DFT results

1. the reaction MoCl5* + B* → MoCl4* + BCl* on Mo(110): r2SCAN+rVV10//rev-vdW-DF2 (remark: the same calculation in rev-vdW-DF2 missed its lab check; a lower path, on which other bonds change too, may exist; only an estimate, as no saddle converged) activation barrier from the separately adsorbed reactants 0.86 eV
2. the reaction Ru(tmm)(CO)3* + O* → Ru(CO)3* + CH2C(CH2)CH2O* on Ru(0001), tmm: trimethylenemethane: r2SCAN+rVV10//rev-vdW-DF2 (remark: the same calculation in rev-vdW-DF2 missed its lab check; DFT didn't follow the whole path) activation barrier from the separately adsorbed reactants 1.98 eV